BiNbO$_4$ (bismuth niobate) (space group C2), lattice parameters set to BiVO$_4$ values | HSE06 hybrid DFT | mean nearest-neighbor separation 1.884 Å | average Nb-site bond length (4 nearest neighbors) 1.840 Å
BaAl$_2$SiSn (space group P3m1) | DFT (PBEsol) | density of states within about 0.2 eV of the Fermi energy 0.262 states/eV per atom | isotropically averaged Drude plasma energy 2.477 eV | intraband plasma frequency ω$_p$ (E ∥ ab) 2.887 eV | c-axis Drude plasma frequency 1.316 eV | direction-averaged ρλ 40.79 10⁻¹⁶ Ω m² | ρ$_{0λ}$ within the basal plane 30.86 10⁻¹⁶ Ω m²